## α-cristobalite SiO2(101) with a single-silanol density of 4.9 nm⁻², band of the torsion of OH bonded to Si (one mode per cell) at the reacting site after the step O-H* + HfCp2Cl2 → O-Hf(C5H5)2Cl* + HCl, slab model with a cell area of 1.6 nm²
rev-vdW-DF2 results
remark: such values missed their lab check in r2SCAN+rVV10; the product may have lower forms; less sure, as it couples to atoms that were held
harmonic wavenumber: 496 cm^-1

## Ru(0001), with a quarter layer of O in hcp hollows (2×2), band of the symmetric Ru-F stretch of F bonded to two Ru (one mode per cell) at the reacting site after the step WF6 → WF5* + F*, 1.0 nm² cell
r2SCAN+rVV10 results
remark: such values missed their lab check in r2SCAN+rVV10; the product may have lower forms
harmonic wavenumber: 417 cm^-1

## A-type La2O3, (Si_La + Si_La) complex, charge 0, C1 but nearly Cs symmetry, local vibrational mode: the highest of 6, mainly a stretch of O-Si
r2SCAN results
remark: its lab check passed, but had no case like this
harmonic wavenumber: 864 cm^-1
harmonic vibrational wavenumber with ³⁰Si substituted for ²⁸Si at both Si atoms of the defect: 850 cm^-1
ω_harm (¹⁶O→¹⁸O, one O at 1.64 Å from defect Si): 851 cm^-1

## InP, (Si_In + V_In) complex, charge -1, C1 symmetry, local vibrational mode: the 4th highest of 7, mostly of atoms other than the defect's Si, in a phonon gap
r2SCAN results
remark: its lab check passed, but had no case like this; a nearby empty level may soften the modes too much
harmonic wavenumber: 272 cm^-1

## otherwise H-passivated (110) surface of Si, band of the Si-H stretch of SiH bonded to three Si (one mode per cell) beside the reacting site before the step SnH4(g) → SnH3* + H* (at two bonded surface atoms (bare Si and bare Si)), slab model with a cell area of 1.3 nm²
rev-vdW-DF2 results
harmonic wavenumber: 2064 cm^-1

## hydroxylated m-HfO2(001) surface at a bridging OH coverage of 7.6 nm⁻², band of the bend of OH bonded to two Hf (the 4th highest in wavenumber of 4 such; one mode per cell) at the reacting site after the step O-H* + MoO2Cl2 → O-MoO2Cl* + HCl, slab model with a cell area of 1.1 nm²
rev-vdW-DF2 results
remark: such values missed their lab check in r2SCAN+rVV10; the product may have lower forms
harmonic wavenumber: 687 cm^-1

## 4H-CSi, (Sc_Si + F_i) complex, 4H polytype, charge -2, Cs symmetry, local vibrational mode: the 4th highest of 4, mostly of atoms other than the defect's F, in a phonon gap
r2SCAN results
remark: its lab check passed, but had no case like this
harmonic wavenumber: 658 cm^-1

## (111) face of germanium with one hydrogen atom chemisorbed on each outermost atom, band of the Ge-H stretch of GeH bonded to three Ge (4 modes per cell) at the reacting site after the step Ge-H* + Hf(NMe2)4 → Ge-Hf(NMe2)3* + HNMe2, slab model with a cell area of 1.2 nm²
PBEsol results
remark: the product may have lower forms
intensity-weighted band center in the harmonic approximation: 1962 cm^-1

## cubic O3Y2 (Ia-3, No. 206), (Hf_Y + H_i) complex, charge -1, C1 symmetry, local vibrational mode: the highest of 3
HSE06 at r2SCAN's lattice results
harmonic wavenumber: 1169 cm^-1

## GaN, (B_Ga + Be_Ga) complex, charge 0, Cs symmetry, local vibrational mode: the 4th highest of 11
r2SCAN results
remark: may lie within the host's longitudinal optical band
harmonic wavenumber: 757 cm^-1
harmonic vibrational frequency with the defect's ¹¹B replaced by ¹⁰B: 771 cm^-1

## pristine Rh(111) slab, band of the skeletal bend at CH bonded to two C and Rh (the 2nd highest in wavenumber of 3 such; 2 modes per cell) at the reacting site after the step RuCp2 → Ru(C5H5)* + C5H5*, slab model with a cell area of 1.0 nm²
PBEsol results
remark: such values missed their lab check in r2SCAN+rVV10; the product may have lower forms
intensity-weighted band center in the harmonic approximation: 592 cm^-1

## amorphous InGaZnO4 surface carrying 6.9 × 10¹⁴ OH/cm², band of the scissor of SiH2 bonded to N and O (one mode per cell) at the reacting site before the step O-H* + O-SiH2(NHtBu)* → (O)2SiH2* + tBuNH2 (earlier: SiH2(NHtBu)2 binds at O-H and loses NHtBu as tBuNH2), slab model with a cell area of 1.2 nm²
r2SCAN+rVV10 results
remark: such values missed their lab check in r2SCAN+rVV10; one small patch, and a learned potential made the glass
harmonic wavenumber: 955 cm^-1
harmonic band position after H → D exchange: 702 cm^-1

## hydroxylated α-Al2O3(0001) surface with 15.3 bridging OH groups per nm², band of the antisymmetric Si-C stretch of CH3 bonded to Si (mixed with the rock of CH3 bonded to Si; one mode per cell) at the reacting site after the step O-H* + SiMe2(NMe2)2 → O-SiMe2(NMe2)* + HNMe2, slab model with a cell area of 1.4 nm²
PBEsol results
remark: such values missed their lab check in r2SCAN+rVV10; the product may have lower forms
harmonic wavenumber: 644 cm^-1

## β-Si3N4(0001) (NH2: 6.0 nm⁻², NH: 6.0 nm⁻²), band of the wag of NH2 bonded to Hf and Si (mixed with the twist of NH2 bonded to Hf and Si; the highest in wavenumber of 3 such; one mode per cell) at the reacting site before the step N-H* + N-HfCl3* → (N)2HfCl2* + HCl (earlier: HfCl4 binds at N-H and loses Cl as HCl), slab model with a cell area of 1.5 nm²
PBEsol results
remark: such values missed their lab check in r2SCAN+rVV10
harmonic wavenumber: 899 cm^-1

## pristine Mo(110) slab, band of the bend of OH bonded to three Mo (the lower in wavenumber of 2 such; one mode per cell) at the reacting site after the step H2O → OH* + H* (H2O dissociates at a bond to H), slab model with a cell area of 1.1 nm²
PBEsol results
remark: such values missed their lab check in r2SCAN+rVV10; the product may have lower forms
harmonic wavenumber: 552 cm^-1

## C (Fd-3m), Ge on C's site next to interstitial C, charge -1, Cs symmetry, local vibrational mode: the 2nd highest of 5 found about its light atoms
RPBE at r2SCAN's lattice results
remark: the defect has a further local mode, which wasn't calculated
harmonic wavenumber: 1617 cm^-1